Simulation summary

zinc blende Ge0.5Si0.5, ruthenium at the germanium position, ordered structure, neutral charge state, defect concentration 1×10²⁰ cm⁻³ / PBEsol (partly with r2SCAN force constants) + T-matrix and Boltzmann transport (remark: the same calculation in r2SCAN missed its lab check; from a small supercell, whose images affect the defect strongly; the real, disordered material conducts heat much less well) / κL at 200 K 99.8 W m-1 K-1 / κL at 400 K 52.8 W m-1 K-1 / κL at 600 K 36.4 W m-1 K-1
reaction Ta(N(CH3)2)2(NH2)* → Ta(N(CH3)2)2* + NH2* on N-terminated ε-TaN(10-11) / r2SCAN+rVV10//rev-vdW-DF2 (remark: the same calculation in rev-vdW-DF2 missed its lab check) / activation energy (Ea) relative to the adsorbed reactant state 0.82 eV
reaction HiPr-amd* → iPr-amd* + H* on Co/Si-terminated CoSi2(110), HiPr-amd: N,N'-diisopropylacetamidine, iPr-amd: N,N'-diisopropylacetamidinate / harmonic transition-state theory on rev-vdW-DF2 (remark: this method missed its lab check on barriers) / log10 of the forward rate constant in s⁻¹ at 200 °C 6.8 / log10 of the forward rate constant in s⁻¹ at 300 °C 8.0 / log10 of the forward rate constant in s⁻¹ at 400 °C 8.9 / log10 kb (s⁻¹ per site, unit coverages) at 300 °C 5.4 / log10 of the reactive sticking probability at 300 °C 0.0
single Mo atom on freestanding pristine monolayer 1H-TaS2, relaxed adsorption geometry / rev-vdW-DF2 / atoms-in-molecules (AIM) charge on Mo 0.73 e / Hirshfeld-partitioned spin magnetization on Mo 0.00 μB / M_tot 0 μB / d_min(Mo–S) 2.24 Å / d_min(Mo–Ta) 2.82 Å
the transition state of the gas-phase ligand exchange RuCp2 + AlCl3 → RuCpCl + AlCpCl2, singlet path, step 1 of 2 / ωB97X-D3(BJ) / r_Ru–C (bond cleaved in the reaction) 2.19 Å / ruthenium-carbon bond order from Mayer analysis for the bond that the reaction breaks 1.94 / r_Al–Cl (bond cleaved in the reaction) 2.16 Å / aluminum-chlorine bond order from Mayer analysis for the bond that the reaction breaks 0.87 / Ru–Cl distance (bond formed in the reaction) 2.87 Å / Ru-Cl Mayer bond order (bond formed by the reaction) 0.24
60° (1 2 0)/(-1 5 0) asymmetric grain boundary in C54-TiSi2, axis convention a < b < c / DFT-r2SCAN / interface excess volume per area -0.04 Å / shortest Si-Si contact 2.39 Å / closest Si-Ti approach 2.45 Å / shortest Ti-Ti contact 2.80 Å
gaseous SnH2I⁻, singlet, anion of: dihydridoiodotin / ωB97X-D3(BJ) / centre-to-ligand Sn–H distance 1.782 Å / interatomic distance d(Sn-I) 2.844 Å / H–Sn–H angle 92 deg / ∠H–Sn–I 93 deg
freestanding (101)-oriented ZrO2 thin film 8 cation layers thick, cut from the ferroelectric orthorhombic Pca2_1 phase, c as the polar axis, uptake of 4 H2O per surface plus transfer of 1 H⁺ from the positive to the negative surface, cell area 37 Å² / PBEsol on r2SCAN+rVV10 geometries (remark: not checked against measurements) / γ_surf (mean of both faces, relative to the crystal and free H2O at 0 K) -0.59 J m⁻² / E_rel w.r.t. monoclinic P21/c bulk and H2O(g) at 0 K -117.9 meV per cation / E(parent bulk) − E(monoclinic P21/c bulk) 52.3 meV per cation / cumulative H2O adsorption energy per cell on the initially bare film (negative if energetically favoured) -10.980 eV